| crystal | space group | system | theory | remark | maximum zone-center phonon frequency (no LO-TO splitting) [cm⁻¹] |
|---|---|---|---|---|---|
| C15 Rh2Lu | Fd-3m | - | PBEsol | without LO-TO splitting | 293 |
| L10 CdPd | - | - | PBEsol | without LO-TO splitting | 187 |
| AlB2-type MgB2 | P6/mmm | at 20 GPa | LDA | doubtful; without LO-TO splitting | 759 |
| B2 HgLa | - | - | PBEsol | without LO-TO splitting | 80 |
| rock-salt HfC | Fm-3m | - | PBE | without LO-TO splitting | 427 |
| Al2CuTi | P4/mmm | - | PBEsol | without LO-TO splitting | 297 |
| L21 InPt2Sc | - | - | PET-OMat-S (machine-learned potential) | without LO-TO splitting | 204 |
| V2TiCN2 | P-6m2 | - | PBEsol | without LO-TO splitting | 700 |
| Al3Cu | Pm-3m | - | PBEsol | without LO-TO splitting | 339 |
| Sr2PI | R-3m | - | PBEsol | without LO-TO splitting | 225 |
| fluorite-type strontium dichloride | - | external pressure of 0.5 GPa | PBEsol | without LO-TO splitting | 184 |
| SnSiO4 | I-4 | - | PET-OMAD-S (machine-learned potential) | without LO-TO splitting | 933 |